DFT results

We ran RPBE on RbGeI₃ (rubidium germanium iodide) (space group Pm3̄m, cubic) and found that its shear modulus (Hill average) is 8.63 GPa, its Young's modulus (Hill average) is 21.78 GPa, its elastic constant C11 is 33.32 GPa, its elastic constant C12 is 6.25 GPa and its elastic constant C44 is 6.33 GPa.
We ran SevenNet-l3i5 (machine-learned potential) on Ce2 O6 Ti1 (space group P3̄m1, trigonal) and found that its lowest optical phonon at the zone centre (negative if imaginary) is -243.3 cm⁻¹.
When Cs2O (R-3m) is measured, the band gap is 2.0 eV. When anti-CdCl2-type cesium oxide (space group R3̄m, rhombohedral) is calculated with LDA, the theoretical band gap is 1.12 eV.
We ran MACE-MPA-0 (machine-learned potential) on Sc₂O₃ (scandium oxide) (space group R3̄, rhombohedral) and found that its energy relative to the Pna21 structure is 15.50 meV/atom.